Simulation summary

HSE06 hybrid DFT run on SnInAu4Sb2(1 0 0) in I4/mmm, No. 139, 5.6 Å slab (remark: doubtful: it includes the strain energy of another functional's geometry) finished: surface formation energy = 0.4 J m⁻²